- low-density amorphous InGaZnO4 (5.24 g/cm³), Ga atom (neighbours O at 1.82, 1.86 and 1.94 Å; nearest metal Zn at 2.83 Å; 1.87 Å from the defect) with the most spin in its sphere at an O vacancy (charge +1; the missing O was bonded to 1 Ga and 2 Zn; nearest metals Ga at 1.9 Å, Zn at 2.3 Å, Zn at 2.3 Å, Zn at 3.1 Å and In at 3.7 Å): r2SCAN (remark: not checked against measurements; a learned potential made the glass; this method's Ga and In couplings were 30 to 70% too small in two measured radicals; the isotropic part lacks core polarization; this form is never the stable one in HSE06) ⁶⁹Ga isotropic hyperfine coupling constant 2786 MHz, smallest-magnitude principal component of the ⁶⁹Ga HFC tensor 2713 MHz, principal value of A(⁶⁹Ga) with the second-largest magnitude 2715 MHz, principal value of A(⁶⁹Ga) with the largest magnitude 2931 MHz
- a-HfO2 (6.7 OH/nm²), reaction OH* + benzotriazole → C6H4N3* + H2O, 1.19 nm² periodic slab model: ωB97M-V//r2SCAN+rVV10 (remark: r2SCAN+rVV10 missed its lab check on barriers; a lower path may exist; one patch of a glass that a learned potential made; other bonds change too) activation barrier relative to the adsorbed state 0.54 eV, apparent activation energy relative to the separated reactants -1.09 eV